Simulation summary

orthorhombic Na5IO4Cl2 (space group No. 38) by DFT (r2SCAN) → Cl quadrupolar coupling constant CQ (absolute value) 4.78 MHz, highest-frequency Cl NQR line 2.55 MHz
orthorhombic Y2Au3Sn (space group No. 25) by DFT (r2SCAN) → number of electrons in occupied 4d states per Y atom 2.1, centroid of the occupied Y 4d PDOS (EF = 0) -2.79 eV, number of electrons in occupied 5d states per Au atom 9.6, centroid of the occupied Au 5d PDOS (EF = 0) -4.99 eV, number of electrons in occupied 5s states per Sn atom 1.4, centroid of the occupied Sn 5s PDOS (EF = 0) -7.95 eV
rhombohedral MgTi4S8 (space group No. 166) by DFT (r2SCAN) → ⟨q_Bader⟩(Mg) 1.72 e, ⟨q_Bader⟩(Ti) 1.80 e, ⟨q_Bader⟩(S) -1.12 e
tetragonal Ta3MoMn2 (space group No. 123) by DFT (r2SCAN) → mean atomic volume 15.0 Å3/atom
trigonal RbLuMo2O8 (space group No. 164) by DFT (r2SCAN) → energy above the convex hull 15 meV per atom, crystal binding energy relative to isolated atoms 5.86 eV per atom, mass density 4.14 g/cc
monoclinic Cu2AgAu2Al2 (space group No. 12) by DFT (r2SCAN) → maximum ρλ over the transport axes 13.6 ×10⁻¹⁶ Ω m²
Cs2Pt3NpS6 (space group Fmmm) by r2SCAN+rVV10 → electron effective mass along c 6.2 mₑ, a-axis electron effective mass 18 mₑ
tetragonal Rb4Cd3F10 (space group No. 139) by DFT (r2SCAN) → mean atoms-in-molecules (AIM) basin volume for Rb 25.9 Å3, mean atoms-in-molecules (AIM) basin volume for Cd 13.6 Å3, mean atoms-in-molecules (AIM) basin volume for F 15.9 Å3
BaIn2ZrF8 (space group P2/m) by DFT (r2SCAN) → energy above the convex hull 141 meV per atom, crystal binding energy relative to isolated atoms 4.90 eV per atom, mass density 4.49 g/cc
Ca2LaAg6 (space group P6/mmm) by DFT (r2SCAN) → interband ε2 at 0.5 eV 83, interband ε2 at 0.75 eV 28, interband ε2 at 1 eV 23, interband ε2 at 1.25 eV 18, interband ε2 at 1.5 eV 18, interband ε2 at 2 eV 9.7
orthorhombic CaAg4Al (space group No. 65) by DFT (r2SCAN) → real relative permittivity (n² − k²) at 633 nm -15, imaginary dielectric function ε2(633 nm) 8.6
tetragonal SrZrN2 (space group No. 122) by r2SCAN shifted to the HSE06 gap → zero-frequency electronic refractive index 2.38, electronic contribution to the dielectric constant 5.67, optical constant n at 589 nm 2.51, zero-frequency electronic birefringence Δn(0) 0.073, Δn at 589 nm 0.077, Abbe value 15
trigonal LiPu2Br6 (space group No. 162) by r2SCAN+rVV10 → mean atomic volume 32.1 Å3/atom
orthorhombic Ti6TaBi (space group No. 38) by DFT (r2SCAN) → elastic modulus c11 169 GPa, elastic modulus c12 105 GPa, elastic modulus c13 56.2 GPa, elastic modulus c22 140 GPa, elastic modulus c23 89.3 GPa, elastic modulus c33 188 GPa
monoclinic Na3GaRh2O6 (space group No. 12) by r2SCAN + spin-orbit coupling → spin splitting of the valence band 0.00 meV, spin-splitting parameter α of the valence band 0.00 eV Å, spin splitting ΔCB 0.00 meV, spin-splitting coefficient α for conduction electrons 0.00 eV Å
TlMnZrS3 (space group Cmcm) by DFT (r2SCAN) → ⟨q_Bader⟩(Tl) 0.67 e, ⟨q_Bader⟩(Mn) 1.01 e, ⟨q_Bader⟩(Zr) 1.99 e, ⟨q_Bader⟩(S) -1.22 e